Computed values

We ran DFT-PBE on Nb3Mn8Al (space group P3m1) (-3% biaxial strain in the (0001) plane, other dimensions held) and found that its density of electronic states g(E) within roughly 0.4 eV on either side of the Fermi level is 1.179 states/eV per atom and its average in-plane normal stress (+ tensile, − compressive) is -18.22 GPa. When La-123 (Ba₂Cu₃LaO₇) (under 5 GPa) is calculated with DFT (r2SCAN), the density of electronic states g(E) within roughly 0.4 eV on either side of the Fermi level is 0.271 states/eV per atom.